hexagonal Mg2CaBN3 (space group P63/mmc), -1% biaxial strain in the (0001) plane / HSE06 hybrid DFT / calculated minimum direct band gap 2.036 eV / strain energy 1.722 meV atom⁻¹ / avg. in-plane stress (+ = tension) -1.969 GPa
orthorhombic MoWGe4 (space group Cmmm), at 6 GPa / PET-OMat-S (machine-learned potential) / atomic volume 15 A^3/atom
monoclinic ScSn3C3N (space group Pm) / HSE06 hybrid DFT / mean Sc-site bond distance (CN = 4) 2.183 Å
rhombohedral Ca2PI (space group R3m) / DFT (PBEsol) / lowest Γ-point phonon frequency excluding acoustic modes (imaginary reported as negative) 60.65 cm^-1 / lattice thermal conductivity (κ_xx + κ_yy + κ_zz)/3 at room temperature 2.027 W/m-K / 300 K lattice thermal conductivity (LTC) transverse to the c axis 2.481 W/m-K / κ_L along the c axis at room temperature 1.120 W/m-K / directionally averaged lattice thermal conductivity at room temperature without isotope scattering 2.035 W/m-K
monoclinic Cu4SnSiS6 (space group Cm), -2.4% biaxial strain in the (001) plane / r2SCAN meta-GGA (remark: without LO-TO splitting) / maximum zone-center phonon frequency (no LO-TO splitting) 542 cm^-1
orthorhombic GaAlPBi (space group Pmm2) / DFT (PBEsol) / G_VRH 29.52 GPa / aggregate Young's modulus Y (VRH) 75.76 GPa / Voigt-Reuss-Hill Poisson ratio ν_VRH 0.283 / longitudinal wave velocity of the polycrystalline aggregate 4.217 km/s / polycrystalline shear wave velocity 2.320 km/s / elastic Debye temperature θ_D 261.6 K
tetragonal V2Co3 (space group I4/mmm), at 16 GPa / PBEsol+SOC / density of electronic states g(E) within roughly 0.2 eV on either side of the Fermi level 0.976 states/eV per atom / largest atomic spin magnetic moment 1.068 Bohr magnetons / maximum on-site orbital magnetic moment (absolute value) 0.044 Bohr magnetons
rhombohedral HgCd4STe4 (space group R3m), -0.8% biaxial strain in the (0001) plane / r2SCAN meta-GGA (remark: without LO-TO splitting) / maximum zone-center phonon frequency (no LO-TO splitting) 267 cm^-1